{"formula": "Pt2In2Ga", "sg": "#71", "xc": "r2SCAN", "gallium 4s occupation number per atom": 1.2, "occupied Ga 4s band center relative to the Fermi level [eV]": -7.13, "gallium 4p occupation number per atom": 2.0, "occupied Ga 4p band center relative to the Fermi level [eV]": -4.93}
{"formula": "Sc3Zn2Al3", "sg": "Cmcm", "xc": "r2SCAN", "scandium 3d occupation number per atom": 1.9, "occupied Sc 3d band center relative to the Fermi level [eV]": -1.47, "zinc 3d occupation number per atom": 9.9, "occupied Zn 3d band center relative to the Fermi level [eV]": -7.59, "aluminum 3p occupation number per atom": 2.9, "occupied Al 3p band center relative to the Fermi level [eV]": -2.50}